a-SnO2-SiO2 (29 mol% SiO2, balance SnO2) was studied in r²SCAN+rVV10 (remark: a learned potential made the glass; this method failed its lab check; its conductivities tend to be low), where its Allen–Feldman thermal conductivity κAF at room temperature equals 0.636 W/mK and its thermal diffusivity (300 K) equals 0.288 mm²/s.
Within r²SCAN+rVV10, a-HfO2-BaO (43 mol% BaO, balance HfO2) (remark: a learned potential made the glass; this method failed its lab check; its conductivities tend to be low) is found to have an Allen–Feldman thermal conductivity κAF at room temperature of 0.568 W/mK and a thermal diffusivity (300 K) of 0.281 mm²/s.